Calculated properties

Task: estimate the DFT (r2SCAN) result for a (210)-oriented surface of scandium mercury nitride Sc3HgN (Pm-3m).
Answer: WF 3.00 eV

Q: What does DFT (r2SCAN) give for a Cu2Sb-type MnAlGe(001) slab (P4/nmm)?
A: The WF is 4.65 eV.